DFT results

We ran r²SCAN on GdAsO4 (space group I41/amd) and found that its largest spin moment on one atom is 6.755 μB.
We ran r²SCAN on CaCe$_3$S$_4$ (space group Cmmm, No. 65) and found that its largest spin moment on one atom is 0.786 μB.
We ran HSEsol on Dy2VAsO8 (space group I-4m2) (1 + 1 superlattice) and found that its largest spin moment on one atom is 4.944 μB.
We ran PBEsol+SOC on HoOH (space group F$\bar{4}$3m, No. 216) and found that its largest spin moment on one atom is 3.708 μB and its largest orbital moment on one atom, in size is 3.271 μB.